{"formula": "orthorhombic PtSi", "sg": "Pnma", "xc": "LDA", "density of electronic states g(E) within roughly 0.4 eV on either side of the Fermi level [states/eV per atom]": 0.243}
{"formula": "HfW2MoSi7As", "sg": "Amm2", "case": "middle dopant–dopant configuration", "xc": "r2SCAN", "density of electronic states g(E) within roughly 0.4 eV on either side of the Fermi level [states/eV per atom]": 0.248}
{"formula": "ZnIr2Sn2", "sg": "P-3m1", "xc": "HSE06", "remark": "doubtful: it includes the strain energy of another functional's geometry", "heat of formation [eV per atom]": -0.31}
{"formula": "Sr3LiPd3", "sg": "Cmcm", "xc": "PBEsol", "polycrystalline shear wave velocity [km/s]": 1.885, "Debye temperature from elastic constants [K]": 216.2}